Calculated properties

With r²SCAN on HSE06 geometries, we obtain for a tellurium–silicon defect pair (Te_{P}–Si_{Ga}) in cubic gallium phosphide (charge +1, spin 1/2, about C3v symmetry, nucleus: P with 4 Ga at 2.36 Å, 5.52 Å from the atom with the most spin, mean of 3 alike) (remark: this charge is never the stable one; the isotropic part lacks core polarization) an isotropic ³¹P hyperfine coupling a of 46.5 MHz and an axial ³¹P hyperfine coupling b (A∥ = a + 2b) of 3.41 MHz.
With r²SCAN on HSE06 geometries, we obtain for O on P's site next to a vacancy of In in zinc-blende InP (F-43m) (charge -1, spin 1/2, about Cs symmetry, nucleus: P with 4 In at 2.56 to 2.58 Å, 4.06 Å from the atom with the most spin, mean of 2 alike) (remark: the isotropic part lacks core polarization) an isotropic ³¹P hyperfine coupling a of 38.5 MHz and an axial ³¹P hyperfine coupling b (A∥ = a + 2b) of 16.2 MHz.
Calculations on an yttrium–phosphorus defect pair (Y_{Hf}–P_{Si}) in zircon-type hafnium silicate (charge +1, spin 1/2, about Cs symmetry, nucleus: P with 4 O at 1.53 to 1.54 Å, part of the defect, 5.28 Å from the atom with the most spin) with HSE06 (remark: the isotropic part lacks core polarization) yield an isotropic ³¹P hyperfine coupling a of -0.02 MHz and an axial ³¹P hyperfine coupling b (A∥ = a + 2b) of 0.16 MHz.
With PBEsol on HSE06 geometries, we obtain for a vacancy–phosphorus defect pair (V_{Ge}–P_{Ge}) in alpha-germanium (at the measured lattice, charge -2, spin 1/2, about Cs symmetry, nucleus: P with 3 Ge at 2.38 Å, part of the defect, 3.62 Å from the atom with the most spin) (remark: probably depends on the cell's size; sensitive to the k-mesh; the isotropic part lacks core polarization; in a test radical the isotropic part was over 25% off the all-electron value) an isotropic ³¹P hyperfine coupling a of -3.17 MHz and an axial ³¹P hyperfine coupling b (A∥ = a + 2b) of 1.33 MHz.